According to binary-encounter-Bethe (BEB) theory on Hartree-Fock orbitals with an ωB97M-V threshold, gaseous Si(CH2SiMe3)Cl3 (name: trichloro(trimethylsilylmethyl)silane) (remark: not checked against measurements) has an electron-impact total ionization cross section (TICS) at 100 eV of 24.5 Å², an electron-impact total ionization cross section (TICS) at 200 eV of 19.0 Å², an electron-impact total ionization cross section (TICS) at 500 eV of 11.0 Å² and an electron-impact total ionization cross section (TICS) at 1000 eV of 6.58 Å².
At the ωB97M-V//ωB97X-D3(BJ) level, the GaFBr + F channel of gas-phase GaF<sub>2</sub>Br dissociation (remark: not checked against measurements) shows a D_0 of 5.08 eV.
According to rev-vdW-DF2, the reaction Al(hfac)I* → AlI* + hfac* on Al-terminated θ-CuAl2(001) (hfac: hexafluoroacetylacetonate) (remark: the saddle has no imaginary mode on a rigid slab) has a transition-state Al–O bond length for the bond being broken of 3.12 Å, a net atomic Bader charges summed over the adsorbate in the transition state of -2.82 e and a zero-point energy correction to the forward activation energy of 0.00 eV.
According to rev-vdW-DF2, Rh(CH2CHCCH2)Cp adsorbed on Rh(111) has a q<sub>Bader</sub>(ads) of -0.03 e, a ΔΦ<sub>ads</sub> at an area of 1.57 nm² per adsorbate of -0.99 eV and a largest harmonic frequency of the adsorbed species of 3156 cm-1.
At the transition-state theory on optB88-vdW//r²SCAN+rVV10 level, the reaction BuPO3H2 → O2P(OH)Bu* + H* (by O-H scission, opening one of the surface's Si-Si bonds; BuPO3H2 = butylphosphonic acid) on H-capped silicon (100)-(2×1) surface, one H on each atom of the dimers (A = 1.18 nm², P = 10 Pa) (remark: r2SCAN+rVV10 missed its lab check on sticking probabilities; a lower path may exist; the product can fall back, so it assumes a further step that takes 1 s; with estimated vibrations) shows a log₁₀ of the net reaction rate per surface site (s⁻¹) at 150 °C, side reactions ignored of -6.3, a log₁₀ of the net reaction rate per surface site (s⁻¹) at 250 °C, side reactions ignored of -5.6, a log₁₀ of the net reaction rate per surface site (s⁻¹) at 350 °C, side reactions ignored of -5.3 and a log₁₀ of the net reaction rate per surface site (s⁻¹) at 450 °C, side reactions ignored of -6.3.
According to r²SCAN, an O atom (bonded to 3 In; 3.48 Å from the defect) at an O vacancy holding one H (charge +1; as H on metal; the missing O was bonded to 3 In; nearest metals In at 2.1 Å, In at 2.3 Å, In at 3.1 Å, In at 3.7 Å and In at 3.9 Å) in amorphous In2O3 (remark: such values missed their lab check; a learned potential made the glass; includes a lasting rearrangement of the glass) has a ¹⁷O QCC (C_Q) of -4.93 MHz and an EFG tensor asymmetry of 0.69.
At the r²SCAN + T-matrix and Boltzmann transport level, the point defect Ca<sub>Si</sub> in zinc blende SiC (q = -1, 1 unpaired spin, defect density 1e20 cm⁻³, without phonon-carrier scattering) (remark: this method missed its lab check on dopants that give free carriers; the defect's scattering is probably a little low; leaves out scattering by the defect's spin or reorientation) shows an average phonon-defect scattering rate at 2 THz of 0.55 ns⁻¹, an average phonon-defect scattering rate at 3 THz of 4.4 ns⁻¹, an average phonon-defect scattering rate at 4 THz of 46 ns⁻¹, an average phonon-defect scattering rate at 6 THz of 220 ns⁻¹, an average phonon-defect scattering rate at 8 THz of 120 ns⁻¹ and an average phonon-defect scattering rate at 12 THz of 72 ns⁻¹.
According to r²SCAN+rVV10, aminated monoclinic HfO2(001), with 3.8 bridging NH2 and 3.8 bridging OH per nm², after replacing 0.9 NH2 per nm² by Br (simulation cell with a 1.05 nm² cross-section parallel to the surface) (remark: a rebuilt layer, which a real surface needn't reach; from a provisional projection; the starting surface has a lower form) has a pre-modification mean ICOHP of the back bonds to O that survive, at surface Hf that becomes bonded to 1 added Br of -5.11 eV and an ICOHP_avg,after of retained Hf–O back bonds for surface Hf coordinated by 1 added Br of -5.11 eV.
At the optB88-vdW//rev-vdW-DF2 level, Al–CH<sub>3</sub>CH(CH<sub>2</sub>)CH<sub>3</sub> bond scission in Al(CH<sub>3</sub>CH(CH<sub>2</sub>)CH<sub>3</sub>)(Me-amd)* yielding Al(Me-amd)* + CH<sub>3</sub>CH(CH<sub>2</sub>)CH<sub>3</sub>* on IrAl(110) with Al/Ir termination (Me-amd: N,N'-dimethylacetamidinate) (remark: the same calculation in rev-vdW-DF2 missed its lab check) shows a transition-state energy relative to the adsorbed reactant of 1.06 eV.
According to r²SCAN+rVV10, single Mo atom on suspended 1H-MoS<sub>2</sub> monolayer with a nearest opposite-face pair of S vacancies at 4% biaxial tension (initial adsorption site, periodic layer of 79 atoms per supercell) has an ε<sub>HOMO</sub> relative to E<sub>vac</sub> on the atom's side of -5.53 eV and a lowest unoccupied molecular orbital (LUMO) energy with respect to the vacuum on the atom's side of the sheet of -5.06 eV.
According to r²SCAN+rVV10, tetragonal (P42/nmc) ZrO2 with La on 6.25% of the cation sites and compensating vacancies on 1.56% of the O sites (clamped to the polar phase's (001) plane at 0% biaxial strain, in its own lowest orientation, one quasi-random Zr30La2O63 cell) has an effective coordination of La atoms of 7.1, a d<sub>mean</sub>(La), bond length of 2.419 Å, an effective coordination of Zr atoms of 6.3, a d<sub>mean</sub>(Zr), bond length of 2.143 Å, an effective coordination of O atoms of 3.2 and a d<sub>mean</sub>(O), bond length of 2.152 Å.
According to r²SCAN+rVV10, an isolated Mo adatom on Ta(110) with 25% Sn in the top layer (remark: the added element's arrangement is assumed) has a ΔE<sub>ex</sub> (exchange with a surface atom) of -1.707 eV.
At the LAK on r²SCAN geometries level, an O atom (of a hydroxyl; neighbours Ga at 1.85 Å (which has 4 O), In at 2.18 Å (5 O); H at 0.992 Å; 0.99 Å from the defect) at interstitial H (charge -1; as a hydroxyl; nearest metals Ga at 2.5 Å, In at 2.6 Å, Zn at 2.8 Å, In at 3.0 Å and In at 3.1 Å) in low-density non-crystalline InGaZnO<sub>4</sub> (mass density 5.24 g/cm³) (remark: such values missed their lab check; a learned potential made the glass; metals trap two of the electrons, and in HSE06 such forms are almost never as stable as charge +1) shows a ¹⁷O QCC (C_Q) of 6.08 MHz and an EFG tensor asymmetry of 0.63.
At the HSE06-D3(BJ)//r²SCAN+rVV10 level, the ligand transfer F* + AlCl(CH3)2 → Cl* + AlF(CH3)2, which hands Cl to a top Al atom (originally bonded to 3 O and 3 F; already with 1 Cl in place of as many F) on fluorinated alpha-Al<sub>2</sub>O<sub>3</sub>(0001), 15.3 F/nm² (simulation cell with a 1.37 nm² cross-section parallel to the surface) (remark: r2SCAN+rVV10 missed its lab check on barriers; a lower path may exist; a surface atom is also pulled from its site) shows an intrinsic barrier from the adsorbed state of 1.46 eV, an apparent activation barrier relative to the separated reactants of 0.95 eV and an E<sub>TS</sub> − E<sub>intermediate</sub> for the reverse step of 0.58 eV.
At the transition-state theory on r²SCAN+rVV10 level, octylphosphonic acid adsorbed on methylated amorphous SiO2 (a model of SiOCH), with 2.8 Si-CH3 and 1.4 OH per nm² (2.90 nm² cell, gas at 10 Pa) (remark: not checked against measurements; one patch of a glass that a learned potential made; the slab may have a lower form) shows a lg θ<sub>eq</sub> for molecular adsorption at 250 °C, with no reactions considered of -3.2.
According to CCSD(T)//ωB97X-D3(BJ), the gas-phase ion-pair formation e⁻ + BMe2(O2CH) → BMe2⁺ + O2CH⁻ + e⁻ (remark: not checked against measurements) has a 0 K thermochemical threshold energy of 8.31 eV.
According to transition-state theory with Eckart tunneling on ωB97M-V//ωB97X-D3(BJ), the formation of PtH(SiHCl2)Cl2(CO)2 from PtCl2(CO)2 and SiH2Cl2 by gas-phase oxidative addition (remark: this method missed its lab check on rates; may be far slower at low pressure) has a log10 k at 100 °C (high-pressure limit, k in cm³ molecule⁻¹ s⁻¹) of -27.0, a log10 k at 200 °C (high-pressure limit, k in cm³ molecule⁻¹ s⁻¹) of -24.4, a log10 k at 300 °C (high-pressure limit, k in cm³ molecule⁻¹ s⁻¹) of -22.7 and a log10 k at 400 °C (high-pressure limit, k in cm³ molecule⁻¹ s⁻¹) of -21.5.
At the rev-vdW-DF2 level, an overlayer of SiCl on the TiSi<sub>2</sub>(131) slab terminated by both Si and Ti atoms (Strukturbericht C54, bulk axes a < b < c) (1.11 nm² of surface per periodic cell) shows a work function of the adsorbate-covered surface at 9.0 per nm² of 5.49 eV, a mean net charge per adsorbate from Bader analysis, coverage 9.0 per nm² of -0.17 e, a work function of the adsorbate-covered surface at 10.0 per nm² of 5.49 eV and a mean net charge per adsorbate from Bader analysis, coverage 10.0 per nm² of -0.15 e.
According to ωB97M-V//ωB97X-D3(BJ), the gas-phase dissociation SiCl2(py)⁺ → SiCl(py)⁺ + Cl (py: pyridine) (remark: not checked against measurements) has a dissociation energy (T = 0 K) of 2.69 eV.
At the LDA level, rutile-type TiO<sub>2</sub> with 1 substitutional Be on the Ti sublattice and 2 interstitial H per 8-formula-unit cell (lowest-energy ordering found, stress-free lattice, symmetry P1, ideal rutile axes chosen so that a ≤ b, single domain, mechanically clamped response at 0 K) (remark: the same calculation in r2SCAN+rVV10 missed its lab check; the rutile cell is partly reconstructed; the cell is polar, so this may be a frozen ferroelectric's response; undoped rutile TiO2 comes out much too soft) shows a minimum principal static relative permittivity of 43.9, an intermediate principal value of the static permittivity tensor of 51.5 and a largest eigenvalue of the static dielectric tensor of 72.5.
According to RPBE//rev-vdW-DF2, adsorbed SiHCl on W(110) (remark: the same calculation in rev-vdW-DF2 missed its lab check; some starts fell apart, so it may be short-lived) has an E<sub>form</sub> (ref. SiH<sub>4</sub>(g), HCl(g), H<sub>2</sub>(g)) of -2.32 eV.
At the ωB97M-V//ωB97X-D3(BJ) level, the gas-phase dissociative ionization e⁻ + PdCp(allyl) → PdCp⁺ + allyl + 2 e⁻ (remark: not checked against measurements) shows a 0 K thermochemical threshold energy of 9.77 eV.
At the LC-ωPBE-D3(BJ)/SMD//B3LYP-D4 level, the aqueous Ge(GeH<sub>3</sub>)<sub>2</sub>F-H + OH⁻ reaction (Ge–H scission in a cluster model of Ge) (associative pathway, 3 additional explicit waters, etchant concentration 1 mol/L) (remark: this method missed its lab check) shows a free energy of the pre-reaction complex with respect to the isolated reactants at 25 °C of 36.3 kJ/mol, a ΔG<sub>TS1</sub> vs. isolated reactants (Ge–O bond making plus 2 H transfers, T = 25 °C) of 39.9 kJ/mol, a G(first intermediate, adduct) − G(separated reactants) at 25 °C of -0.4 kJ/mol, a free energy of intermediate 2, with the bond cleaved and a new group on the centre, relative to the isolated reactants at 25 °C of 94.7 kJ/mol, a TS3 free energy referenced to the free reactants (H transfer, 25 °C) of 97.1 kJ/mol and a G<sub>rel</sub> of the product complex (25 °C, reference: infinitely separated reactants) of -19.8 kJ/mol.
According to r²SCAN, the point defect B<sub>i</sub> in NiSi (Pnma) (energetically preferred site, B with 4 Si and 6 Ni neighbors, B<sub>2</sub>H<sub>6</sub> as the B source, H<sub>2</sub> released) (remark: not checked against measurements) has a solution energy without ZPE correction of 2.27 eV and a solution energy E<sub>sol</sub> including zero-point energy of 1.91 eV.